Calculated properties

compound  space group  system  theory  remark  Al 2p core-level binding energy shift from the defect-free crystal [eV]
α-Al2O3  No. 167  Bi on the Al site, charge +2, atom: Al with 6 O at 1.81 to 2.08 Å, 2.9 Å from the defect  PBEsol ΔSCF on r2SCAN geometries  such values missed their lab check, which had only other elements  1.06